O DB with three Hf back bonds near the amorphous HfO₂/monolayer MoS₂ interface, a-HfO₂ side of interface 1, d = 2.0 Å by HISS (remark: one site in one model; the glass itself may hold the carrier; the carrier is trapped on other atoms nearby; the same calculation in HSE06 missed its lab check) → (0/-1) charge transition level above the VBM of monolayer MoS₂ 0.46 eV